## Si2ON2 [Cmc21], Bi on Si's site
r2SCAN with HSE06 band edges results
remark: spin-orbit coupling matters here, and is left out; an unsure finite-size correction; the host's gap may be too narrow; this method missed its lab check
(-1/-3) transition level above the valence band: 5.65 eV
(-1/-3) transition level below the conduction band: 0.96 eV
(-3/-4) transition level above the valence band: 5.96 eV
(-3/-4) transition level below the conduction band: 0.66 eV

## α-As2Te3 [C2/m, monoclinic], lithium at the arsenic position (LiAs), Wyckoff letter i, multiplicity 4, bonded to 3 Te, mean bond length 2.67 Å
r2SCAN+rVV10 with HSE06 band edges results
remark: spin-orbit coupling matters here, and is left out; this method missed its lab check
(0/-2) transition level above the valence band: 0.14 eV
(0/-2) transition level below the conduction band: 0.62 eV

## Mg3CdTe4 [P-43m], Ge on Mg's site, an ordered alloy
G₀W₀@r2SCAN + r2SCAN+rVV10 relaxation energies results
remark: spin-orbit coupling matters here, and is left out; the host's gap may be too narrow; not converged with the cell's size; not checked against measurements
(+2/+1) double donor level above the valence band: 1.02 eV
(+1/0) donor level above the valence band: 1.37 eV

## Al7GaN8 [Cm, monoclinic], chromium interstitial defect (Cr_i), ordered alloy
DD-RSH-CAM results
remark: a lower state may be missing; less sure for a partly filled d or f shell; a charge may not be stable; this method missed its lab check
(-1/-2) double acceptor level above the valence band: 5.89 eV
(-1/-2) double acceptor level below the conduction band: 0.10 eV

## diamond (C), substitutional magnesium atom (MgC), μ_tot(q = 0) = 2 μB, μ_tot(q = -1) = 1 μB
HSE06 results
(0/-1) acceptor level above the valence band: 2.10 eV
(0/-1) acceptor level below the conduction band: 3.19 eV

## α-quartz O2Si, complex formed by magnesium at the silicon position and germanium at the silicon position (MgSi–GeSi), most favourable atomic arrangement for each defect charge
DD-r2SCAN results
remark: its two charges lie on unlike sites or axes; not checked against measurements
(0/-1) acceptor level above the valence band: 3.63 eV

## pair of adjacent Te vacancies in the same atomic plane of a freestanding 2H-WTe2 monolayer
HSE06 results
remark: a charge is only barely stable; such values missed their lab check
(+1/0) donor level above the valence band: 0.11 eV
(+1/0) donor level below the conduction band: 1.42 eV
Fermi-level position of the +1/0 charge-state transition, with the vacuum level as zero: -4.89 eV

## an extra Ti atom in amorphous LaAlO3, mean over cells' lowest sites
PBEsol on r2SCAN geometries results
remark: not checked against measurements; a learned potential made the glass
(+4/+3) transition level above the valence band: 2.50 eV
(+3/+2) triple donor level above the valence band: 3.03 eV

## Rh atom dissolved interstitially in amorphous Si2N2O, average of the lowest-energy sites of the cells
PBEsol on r2SCAN geometries results
remark: not checked against measurements; a learned potential made the glass; the guest binds to a flaw of the glass in some cells; this method may prefer other sites
(+1/0) donor level above the valence band: 0.49 eV

## Al3InP4 [P-43m, cubic], nickel interstitial defect (Ni_i), ordered alloy
r2SCAN with HSE06 band edges results
remark: a lower state may be missing; less sure for a partly filled d or f shell; the host's gap may be too narrow
(+1/0) donor level above the valence band: 0.82 eV
(+1/0) donor level below the conduction band: 1.58 eV

## 4H-SiC [P63mc], F on C's site next to a vacancy of C, on the quasi-cubic site of C and the quasi-cubic site of C, net spin 0 μB at charge +1 and 1 μB at charge 0, in a metastable form at charge +1
HISS results
remark: this method missed its lab check
(+1/0) donor level above the valence band: 2.37 eV
(+1/0) donor level below the conduction band: 1.31 eV

## B3 AlP, rhodium at the aluminum position (RhAl)
HSE06 results
remark: less sure for a partly filled d or f shell
(+1/0) donor level above the valence band: 0.73 eV
(+1/0) donor level below the conduction band: 1.56 eV
(0/-1) acceptor level above the valence band: 1.54 eV
(0/-1) acceptor level below the conduction band: 0.74 eV

## MgZn7Se8 [F-43m], interstitial Si, an ordered alloy
HSE06 results
remark: a lower state may be missing; the host's gap may be too narrow; this method missed its lab check
(+2/0) transition level above the valence band: 1.55 eV
(+2/0) transition level below the conduction band: 0.95 eV

## Al4AsSb3 [P-43m, cubic], carbon at the arsenic position (CAs), ordered alloy
r2SCAN+rVV10 with HSE06 band edges results
remark: spin-orbit coupling matters here, and is left out; may be too deep; only probably shallow; this method missed its lab check
(0/-1) acceptor level above the valence band: 0.09 eV
(0/-1) acceptor level below the conduction band: 1.34 eV

## c-BN, boron interstitial (B_i), μ_tot(q = +3) = 0 μB, μ_tot(q = +2) = 1 μB
r2SCAN results
remark: one charge is never the lowest (negative U); this method missed its lab check
(+3/+2) triple donor level above the valence band: 2.33 eV
(+3/+2) triple donor level below the conduction band: 2.67 eV

## baddeleyite (O2Zr), complex formed by yttrium at the zirconium position and carbon at the oxygen position (YZr–CO), most favourable atomic arrangement for each defect charge
DD-r2SCAN results
remark: not checked against measurements
(+3/+2) triple donor level above the valence band: 3.21 eV
pressure dependence of the (+3/+2) level above EV, d(ET − EV)/dP: -83 meV/GPa
linear pressure coefficient of E_CBM − ε(+3/+2): 85 meV/GPa

## Al2AsSb [P-4m2, tetragonal], zinc interstitial defect (Zn_i), ordered alloy
HSE06 results
remark: a lower state may be missing; spin-orbit coupling matters here, and is left out; this method missed its lab check
(+2/+1) double donor level above the valence band: 0.39 eV
(+2/+1) double donor level below the conduction band: 0.95 eV
(+1/0) donor level above the valence band: 0.88 eV
(+1/0) donor level below the conduction band: 0.46 eV

## rocksalt PbSe [Fm-3m, cubic], zinc interstitial defect (Zn_i)
r2SCAN+rVV10 with HSE06 band edges + a hydrogenic model with r2SCAN's band mass results
remark: a lower state may be missing; spin-orbit coupling matters here, and is left out; this method missed its lab check
(+2/+1) double donor level above the valence band: 0.72 eV
(+2/+1) double donor level below the conduction band: 0.00 eV
(+1/0) donor level above the valence band: 0.72 eV
(+1/0) donor level below the conduction band: 0.00 eV

## an extra Ta atom in hydrogenated amorphous silicon nitride (SiN:H) with 20% H, mean over cells' lowest sites
PBEsol on r2SCAN geometries results
remark: not checked against measurements; the glass is a bond-switching model
(+1/0) donor level above the valence band: 2.01 eV

## alpha-quartz GeO2 [P3121], Mg on Ge's site, net spin 1 μB at charge +1 and 0 μB at charge 0
r2SCAN results
remark: it has rearranged away from the named sites; the same atoms are lower as another defect; this method missed its lab check
(+1/0) donor level above the valence band: 0.79 eV
(+1/0) donor level below the conduction band: 3.43 eV

## YAG (Y3Al5O12) [Ia-3d], interstitial B
DD-RSH-CAM results
remark: a lower state may be missing; the carriers may be the host's own; a charge may not be stable; the host's gap may be too wide; this method missed its lab check
(-2/-3) triple acceptor level above the valence band: 7.26 eV
(-2/-3) triple acceptor level below the conduction band: 0.81 eV

## monoclinic Ga2O3, complex formed by a hydrogen interstitial defect and a gallium monovacancy (H_i–V_Ga), 4-fold O-coordinated Ga site, mean distance 1.84 Å, total magnetic moment 1 μB for q = -1 and 0 μB for q = -2, metastable configuration for q = -2
r2SCAN results
remark: this method missed its lab check
(-1/-2) double acceptor level above the valence band: 1.37 eV
(-1/-2) double acceptor level below the conduction band: 1.65 eV

## zincblende GaP, bismuth at the phosphorus position (BiP)
DD-RSH-CAM results
remark: spin-orbit coupling matters here, and is left out
(+1/0) donor level above the valence band: 0.24 eV
(+1/0) donor level below the conduction band: 2.07 eV
experiment: GaP (F-43m): defect level above the valence band = 0.05 eV (for Bi, isoelectronic donor, Bi on P site)

## HfO4Zr [Pc, monoclinic], complex formed by a hydrogen interstitial defect and yttrium at the zirconium position (H_i–Y_Zr), chemically ordered alloy, most stable configuration at every charge state
DD-r2SCAN results
remark: not checked against measurements
(0/-2) transition level above the valence band: 4.41 eV
pressure dependence of the (0/-2) level above EV, d(ET − EV)/dP: 6 meV/GPa
linear pressure coefficient of E_CBM − ε(0/-2): 8 meV/GPa